First-principles data

1. NaBiHf$_2$O$_6$ (Imm2), uniaxial [001] strain of -2%: HISS+SOC (remark: without LO-TO splitting) maximum zone-center phonon frequency (no LO-TO splitting) 831 cm^-1
2. Mg2Y3Sc (P4/mmm), +3% uniaxial strain along [100], other dimensions held: r2SCAN (remark: without LO-TO splitting) maximum zone-center phonon frequency (no LO-TO splitting) 215 cm^-1
3. TaFe2Rh (I4/mmm), on the lattice of CrFe2Rh: MACE-MPA-0 (machine-learned potential) (remark: without LO-TO splitting) maximum zone-center phonon frequency (no LO-TO splitting) 251 cm^-1
4. CaMgTl$_2$BrCl$_5$ (P1), P = 1 GPa: r2SCAN (remark: doubtful; without LO-TO splitting) maximum zone-center phonon frequency (no LO-TO splitting) 299 cm^-1
5. K$_4$CdBi$_2$ (R$\bar{3}$m): r2SCAN (remark: without LO-TO splitting) maximum zone-center phonon frequency (no LO-TO splitting) 194 cm^-1
6. InGa3P4 (Pm): PET-OMat-S (machine-learned potential) (remark: without LO-TO splitting) maximum zone-center phonon frequency (no LO-TO splitting) 365 cm^-1
7. CaZrN$_2$ (P4/nmm): r2SCAN (remark: without LO-TO splitting) maximum zone-center phonon frequency (no LO-TO splitting) 755 cm^-1
8. TaZrWMo (F-43m): PBEsol (remark: without LO-TO splitting) maximum zone-center phonon frequency (no LO-TO splitting) 226 cm^-1
9. W2InGaO8 (Imm2), at 3 GPa: r2SCAN (remark: without LO-TO splitting) maximum zone-center phonon frequency (no LO-TO splitting) 787 cm^-1
10. AlB$_2$N$_3$ (Cmc2$_1$), biaxially strained by +1% in the (001) plane: PBEsol (remark: without LO-TO splitting) maximum zone-center phonon frequency (no LO-TO splitting) 1086 cm^-1
11. LiScCu4 (F-43m): r2SCAN (remark: without LO-TO splitting) maximum zone-center phonon frequency (no LO-TO splitting) 339 cm^-1
12. Cd4HgTe5 (R3m): PET-MAD-S 1.6+D3(BJ) (machine-learned potential) (remark: without LO-TO splitting) maximum zone-center phonon frequency (no LO-TO splitting) 162 cm^-1